First-principles data

[r²SCAN+rVV10] ThSiTe [P4/nmm]: formation energy = -0.99 eV/atom
[r2SCAN] GeAs2Te4 [R-3m]: formation energy = 0.02 eV/atom
[r²SCAN+rVV10] InO(OH) [Pmn21]: formation energy = -1.63 eV/atom
[r2SCAN] InSbO3 [R-3]: formation energy = -1.59 eV/atom